First-principles data

Zn4SeS3 (space group P-43m), Ge on S's site, an ordered alloy
functional: r2SCAN with HSE06 band edges
remark: the host's gap may be too narrow
(0/+) donor level above the valence band: 0.84 eV
(0/+) donor level below the conduction band: 2.19 eV
(-/0) acceptor level above the valence band: 1.83 eV
(-/0) acceptor level below the conduction band: 1.21 eV
(2-/-) double acceptor level above the valence band: 2.52 eV
(2-/-) double acceptor level below the conduction band: 0.51 eV

slab model of the orthorhombic Pca21 Hf0.5Zr0.5O2 (100) surface (free-standing, 6 cation layers), polar c axis, alternate Hf and Zr layers, 1 × 2 in-plane cell, bare surfaces, 2 Sm-for-Hf substitution and 1 O vacancy per 51 Å² cell, dopants in the outermost cation plane at the face that had the lower vacuum level before doping
functional: PBEsol on r2SCAN+rVV10 geometries
remark: not checked against measurements; the doped film is only metastable
Sm solution energy with bixbyite Sm2O3 as source and monoclinic HfO2 as sink: -0.049 eV per Sm
doping-induced change in the vacuum-level step (face with the higher undoped vacuum level minus face with the lower): 1.29 eV

wet-etch step in which H2O2 cleaves the In-N bond of In(NH2)2(NH3)-NHIn(NH2)2(NH3), a cluster representing InN, in water without breaking its own O-O bond, 3 additional explicit water molecules, 1 M etchant, pathway in which the metal first binds the incoming group
functional: r2SCAN-D4/SMD//B3LYP-D4
remark: this method missed its lab check; the metal has fewer neighbors than in many solids, so may react far more easily than its film; the metal may hold too few waters; ωB97M-V's barriers on metals are below measured ones; forms with a further bridge, which can be much lower, were left out
overall free-energy barrier ΔG‡ (25 °C, largest climb from the reactants or any earlier minimum): 45.8 kJ/mol
log10 of the per-bond transition state theory rate in s⁻¹ at 25 °C in 1 M etchant: 4.8

amorphous In-Ga-Zn-O (In:Ga:Zn = 3:1:1), Ga atom (with a share of the trapped electrons; neighbours O at 1.86, 1.90 and 1.91 Å; nearest metal In at 2.70 Å; 1.71 Å from the defect) at an O vacancy with one H 2.9 Å away (charge -1; as H on metal; the missing O was bonded to 2 In, 1 Ga and 1 Zn; the metals nearest to the vacant site are In at 1.4 Å, Ga at 1.7 Å, In at 2.5 Å, Zn at 2.5 Å and In at 3.6 Å)
functional: r2SCAN
remark: not checked against measurements; a learned potential made the glass; metals trap two of the electrons, and in HSE06 such forms are almost never as stable as charge +1; without the cell's charged background, about 0.2 eV higher per unit of positive charge; with the core hole its sign may differ
initial-state ΔBE(Ga 1s) vs. the Ga mean in the defect-free film: -0.01 eV
initial-state ΔBE(Ga 1s) vs. the same atom without the defect: 0.12 eV

diffusion of the pair of substitutional Cl and a vacancy on Si sites along the coincidence interface of Si-terminated CoSi2(111) with β-Si3N4(0001), surface cell ratio 4:1, misorientation 0°, ε1 = -1.2% and ε2 = -1.2% in Si3N4
functional: r2SCAN
remark: this method missed its lab check; an idealized interface; depends on the coverage, as the cell is narrow
defect segregation energy, E_seg, from the CoSi2 bulk to the boundary (negative for attraction): -1.48 eV

amorphous In-Ga-Zn-O (In:Ga:Zn = 1:4:1), O atom (neighbours Ga at 1.80 Å (which has 3 O), Ga at 1.95 Å (5 O), Zn at 1.95 Å (4 O); 2.7 Å from the defect) at an O vacancy (charge +2; the missing O was bonded to 1 In, 1 Ga and 1 Zn; nearest metals Ga at 2.4 Å, Zn at 2.6 Å, In at 2.6 Å, Ga at 2.8 Å and Ga at 2.9 Å)
functional: r2SCAN ΔSCF
remark: not checked against measurements; a learned potential made the glass; without the cell's charged background, about 0.2 eV higher per unit of positive charge
O 1s core-level shift (CLS) from the mean O binding energy in the pristine film: 0.82 eV

amorphous In-Ga-Zn-O (In:Ga:Zn = 2:1:1), O atom (bonded to 4 In at 2.06 to 2.23 Å), pristine, quenched model 8
functional: r2SCAN
remark: such values missed their lab check; a learned potential made the glass
¹⁷O NMR quadrupolar coupling parameter C_Q: 2.18 MHz
asymmetry parameter η of the electric field gradient tensor: 0.78

the reaction Ru(acac)2(CO)2* → Ru(acac)(CO)2* + acac* on Al-terminated RuAl(100) precovered with 11.2 H per nm², 1.61 nm² cell, acac: acetylacetonate
functional: optB88-vdW//rev-vdW-DF2
remark: the same calculation in rev-vdW-DF2 missed its lab check on clean surfaces' barriers; the saddle is mainly another motion than the bond's breaking
barrier height from the adsorbed reactant to the transition state: 0.57 eV

wurtzite GaN (space group P63mc), Li on Ga's site next to Mn on Ga's site, charge -2, spin 2, about Cs symmetry, nucleus: Ga with 4 N at 1.91 to 1.95 Å, 3.22 Å from the atom with the most spin
functional: PBEsol on HSE06 geometries
remark: the isotropic part lacks core polarization
⁶⁹Ga isotropic hyperfine coupling: 17.3 MHz
dipolar hyperfine coupling T(⁶⁹Ga) (A∥ = A_iso + 2T): 0.96 MHz

β-Si3N4 (0001) with surface densities of 6.0 nm⁻² for NH2 and 6.0 nm⁻² for NH, Cl atom (in Cl4Ta; bonded to Ta; one of 4 alike) of the adsorbed product of the step N-H* + TaCl5 → N-TaCl4* + HCl, at a coverage of 0.67/nm²
functional: PBEsol ΔSCF on r2SCAN+rVV10 geometries
remark: not checked against measurements; the product may have lower forms
core-level Cl 2p3/2 binding-energy shift relative to Cl bonded to Ta in gaseous TaCl5, a mean over 5 such atoms: -3.51 eV

amorphous In-Ga-O with In:Ga = 1:5, O atom (neighbours Ga at 1.80 Å (which has 4 O), Ga at 1.91 Å (6 O), Ga at 1.94 Å (6 O)), quenched structure 2, no defects, broadening of 1 eV, energy axis shifted so the ZnO peak matches experiment
functional: r2SCAN with half a core hole
remark: not checked against measurements; a learned potential made the glass
O K-edge absorption cross section at the 1st of 2 peaks: 0.88 Mb
X-ray absorption cross-section σ at the 2nd of 2 O K-edge peaks: 1.54 Mb

lone Mg ad-atom on Ir(111)
functional: r2SCAN+rVV10
nearest-neighbour distance to Ir at the saddle point for the most facile hop: 2.53 angstrom
transition-state height above the clean surface's topmost atom, for the lowest-barrier hop: 2.10 angstrom
Bader charge at the transition state of the lowest-barrier hop: 1.39 e
magnitude of the adatom's Hirshfeld spin moment at the transition state of the lowest-barrier hop: 0.00 μB

Rh_i in amorphous Si4O5N2, charge 0 e, most stable site in each amorphous cell, cell-averaged
functional: r2SCAN+rVV10 on r2SCAN geometries
remark: not checked against measurements; a learned potential made the glass
E_sol (ref. bulk Rh): 1.85 eV
solution energy relative to an isolated Rh atom: -3.93 eV

hydroxylated α-Al2O3(0001) termination with 15.3 μ-OH/nm², Cl atom (bonded to 2 Al; accepting an H bond from O) of intact adsorbed Al2Cl6, at a coverage of 0.73/nm²
functional: r2SCAN+rVV10
remark: partly dissociated, with a bond stretched by over 18%
smallest bond length d(Cl–Al): 2.25 angstrom
distance from Cl to its farthest bonded Al neighbor: 2.55 angstrom
d(H···A) of the H-bond accepted from O: 2.39 angstrom
vertical position with respect to the top non-H surface atom prior to adsorption: 2.7 angstrom

MoO2F2(ads) → MoOF2(ads) + O(ads) on Mo(110) at a CH3 precoverage of 7.1 nm⁻², 1.12 nm² of surface per periodic cell
functional: rev-vdW-DF2
remark: this method missed its lab check on clean surfaces' barriers; the clean surface was searched harder than the layer
change in transition-state energy from the clean surface, with both energies relative to the gas: 1.66 eV

amorphous In-Ga-O with In:Ga = 2:1, O atom (neighbours In at 2.08 Å (which has 5 O), In at 2.10 Å (6 O), In at 2.24 Å (6 O); 2.49 Å from the defect) at an O vacancy (charge 0; the missing O was bonded to 4 In; nearest metals In at 1.9 Å, In at 2.1 Å, In at 2.2 Å, In at 2.6 Å and In at 3.6 Å)
functional: r2SCAN with half a core hole
remark: such values missed their lab check; a learned potential made the glass; it may ionize in a larger cell
change in oxygen K-edge X-ray absorption onset energy from that of the same atom without the defect: -0.07 eV
O K-edge absorption centroid shift relative to the same atom without the defect: -0.02 eV

amorphous InGaZnO4 with a low mass density of 5.24 g cm⁻³, O atom (of a hydroxyl; neighbours Ga at 1.93 Å (which has 4 O), In at 2.36 Å (6 O), Zn at 2.44 Å (5 O); H at 0.967 Å; 0.97 Å from the defect) at interstitial H (charge +1; as a hydroxyl; nearest metals Ga at 2.5 Å, Zn at 2.7 Å, In at 2.9 Å, Ga at 3.0 Å and In at 3.0 Å)
functional: r2SCAN with half a core hole
remark: such values missed their lab check; a learned potential made the glass
change in oxygen K-edge X-ray absorption onset energy from that of the same atom without the defect: 2.29 eV
O K-edge absorption centroid shift relative to the same atom without the defect: 1.17 eV

interstitial C near the interface of nitrided SiO2 on 4H-SiC(11-20), 0.9 Å into the 4H-SiC from interface 2, bonded to 1 O at charge +2, bonded to 1 N + 3 Si at charge -2
functional: HSE06
remark: one site in one model; this method missed its lab check
optical charge-transition level from charge +1 to 0, relative to the 4H-SiC VBM: 1.70 eV
reorganisation energy released in charge state 0 after vertical charge transition from +1: 0.68 eV
optical charge-transition level from charge 0 to +1, relative to the 4H-SiC VBM: 0.32 eV
reorganisation energy released in charge state +1 after vertical charge transition from 0: 0.69 eV
mass-weighted displacement ΔQ between charge states +1 and 0: 1.6 amu^½ Å

cubic yttrium(III) oxide (space group No. 206), Al–Ge complex (AlY–GeY), charge -1, on the Y site with 6 O at 2.25 to 2.33 Å and the Y site with 6 O at 2.28 Å, atom: O with 1 Al at 1.80 Å and 2 Y at 2.28 to 2.40 Å, 1.8 Å from the defect
functional: r2SCAN
O Bader charge q (ground state): -1.56 e
O Bader charge variation ΔQ with respect to the perfect lattice: -0.09 e

perovskite (SrZrO3)_8 cell with 1 O missing and Ca occupying 1 of the Zr positions, lowest-energy configuration found, zero stress, space group P1, pseudocubic axes with a ≤ b ≤ c
functional: PBEsol
remark: the same calculation in PBEsol on the r2SCAN+rVV10 structure missed its lab check
aa component of the electronic dielectric tensor: 4.49
ε^∞_bb: 4.44
electronic (ion-clamped) permittivity along c: 4.48

amorphous In-Ga-Zn oxide (In:Ga:Zn = 2:1:3), In atom (bonded to 5 O; 3.66 Å from the defect) at interstitial H (charge -1; as H on metal; nearest metals Zn at 1.6 Å, Zn at 1.7 Å, Ga at 2.5 Å, Zn at 2.5 Å and Ga at 3.0 Å)
functional: r2SCAN
remark: such values missed their lab check, which had only other elements; a learned potential made the glass; usually not the lowest form at this charge
indium-115 quadrupolar coupling C_Q: 203 MHz
asymmetry parameter η of the electric field gradient tensor: 0.81

polar orthorhombic (Pca21) HfO2 with Sc on 6.25% of the cation sites and Mo on 3.12% of the cation sites, no applied stress, Hf29Sc2MoO64 quasirandom supercell (one configuration), homogeneous reversal via polar-spacer layer interchange
functional: LDA
remark: the same calculation in r2SCAN+rVV10 missed its lab check; another path to the same state is lower; real films switch at far lower fields
forward-switching intrinsic Ec, from the steepest gradient of the energy–polarization path: 19.0 MV/cm
homogeneous-switching coercive field from the path's steepest slope, backward: 19.7 MV/cm

gas-phase dissociative electron attachment e⁻ + MgCp2(NH3) → MgCp2⁻ + NH3
functional: PBE0-D3(BJ)//ωB97X-D3(BJ)
remark: not checked against measurements
thermochemical threshold Eth(0 K): 0.61 eV

the reaction CH2OH* → CH2* + OH* on Al-terminated Ni2Al3(10-11)
functional: optB88-vdW//rev-vdW-DF2
remark: the same calculation in rev-vdW-DF2 missed its lab check
barrier height from the adsorbed reactant to the transition state: 0.52 eV

BaZrO3 (perovskite, 8 f.u.) with 1 Ga-for-Zr and 1 Ta-for-Zr substitutions, lowest-energy configuration found, zero stress, space group P4/m, pseudocubic axes with a ≤ b ≤ c
functional: r2SCAN+rVV10
remark: not checked against measurements; its symmetry isn't settled
lattice parameter along the a axis: 4.153 angstrom
unit cell parameter b: 4.156 angstrom
unit-cell edge length c: 4.156 angstrom
volume per formula unit: 71.72 Å3
⟨B–X–B⟩ angle (B = octahedral cation, X = bridging anion): 179.9 °

H transfer to the surface (Si3H8* → SiH3SiHSiH3* + H*) on the Si-terminated TaSi2(10-12) slab with a preadsorbed F layer of 15.7 atoms nm⁻², 1.53 nm² of surface per periodic cell
functional: harmonic transition-state theory on rev-vdW-DF2
remark: this method missed its lab check on clean surfaces' barriers; the surface itself rearranges; the layer rearranges into a lower form than its reference; an adsorbed state may be short-lived; it may split as it lands; the layer has a lower arrangement that the search missed; counts from the reactant's rearranged layer; the top may be too high, as its layer is in a higher form than the reactant's; the search may have missed a lower arrangement of the layer; may include a further rebuilding of the surface
log10 of the forward rate coefficient in s⁻¹ at 200 °C: -1.7
log10 of the forward rate coefficient in s⁻¹ at 300 °C: 0.7
log10 of the forward rate coefficient in s⁻¹ at 400 °C: 2.4

hydroxylated m-ZrO2(-111) at a bridging OH coverage of 4.5 nm⁻², surface Zr atom (bonded to 6 O, and to O of the adsorbate; 1.3 Å below the adsorbate-free surface's top heavy atom) beside the adsorbed product of the step O-Hf(NEtMe)3* + H2O → O-Hf(NEtMe)2(OH)* + HNEtMe (earlier: Hf(NEtMe)4 binds at O-H and loses NEtMe as HNEtMe), at a coverage of 0.75/nm²
functional: r2SCAN on r2SCAN+rVV10 geometries
remark: the product may have lower forms; less sure, as electrons probably drifted into a level that the hole pulls down
QTAIM charge of Zr in the presence of the core hole, including the hole's charge: 2.72 e

conversion of adsorbed CH3CH2OH to adsorbed CH3CH2O plus adsorbed hydrogen on Ru(0001) covered beforehand by 1.3 DMBD per nm², 1.59 nm² cell, dmbd: 2,3-dimethylbutadiene
functional: RPBE//rev-vdW-DF2
remark: the reactant is unbound in this method, so this means little
barrier height from the adsorbed reactant to the transition state: 0.82 eV

In0.5Ga0.5As(110) slab, initially bare, with Cl surface coverage of 2.7 atoms per square nanometre, reaction 1/2 Cl2(g) → Cl(surface), simulation cell with a 1.46 nm² cross-section parallel to the surface
functional: HSE06//r2SCAN+rVV10
remark: r2SCAN+rVV10 missed its lab check on metals; a rebuilt layer, which a real surface needn't reach; the alloy is an ordered stand-in
average reaction energy from zero to this coverage: -1.80 eV
avg. reaction energy, initial coverage 1.4 nm⁻², final coverage as stated: -2.07 eV

parallel bilayer WSi2N4 sliding AbBcBbA BcCaCcB → AbBcBbA CaAbAaC (sites lettered from the bottom, anions in capitals), strain: +4% biaxial, stacking order: bottom → top, anions: uppercase
functional: r2SCAN+rVV10
remark: this method missed its lab check
shear domain wall width (Frenkel-Kontorova model): 6.23 nm

interstitial H in a non-crystalline Ga-Sn-Zn mixed oxide (Ga:Sn:Zn = 1:2:4 by moles of metal), charge: -1, geometry: hydroxyl, O–Ga: 1.91 Å, O–Zn: 1.93 Å, H to next O: 1.6 Å
functional: r2SCAN
remark: a learned potential made the glass; this method's wavenumbers just missed their lab check
O-H stretching frequency in the harmonic approximation: 2971 cm⁻¹
O–H bond distance: 1.001 angstrom
Bader charge of H: 0.62 e

Pca2₁ ZrO2 with 6.25% La on cation sites, compensated by vacancies on 1.56% of O sites, (001) film with εxx = εyy = -1% in the film plane, one Zr30La2O63 SQS supercell, homogeneous reversal via space group Pbcm, O atoms traversing the cation planes
functional: HSE06 on r2SCAN+rVV10 geometries
remark: not checked against measurements
ΔEsw (switching barrier): 148.3 meV per formula unit